Computed values

Formula	Symmetry	Case	Method	Remark	Result
diamond cubic Si	Fd-3m	Se on Si's site next to Sn on Si's site, charge 0, atom: Se with 3 Si at 2.53 Å and 1 Sn at 2.70 Å, part of the defect	r2SCAN ΔSCF	such values missed their lab check, which had only other elements; one k-point can split like atoms by about 0.3 eV; less sure, as charge may have moved towards the hole	Se 3d XPS chemical shift vs. Se on the Si site (q = 0) -0.14 eV; final-state component of the Se 3d CLS (vs. Se_Si with q = 0) -0.01 eV
2H-WSe2	P63/mmc	vacancy of W next to a vacancy of W, 2H polytype, at the measured lattice, charge 0, atom: Se with 2 Se at 2.49 to 2.59 Å and 1 W at 2.51 Å, bonded to the defect's own Se	PBEsol ΔSCF on r2SCAN geometries	such values missed their lab check, which had only other elements	Se 3d core-level shift relative to the perfect crystal 0.15 eV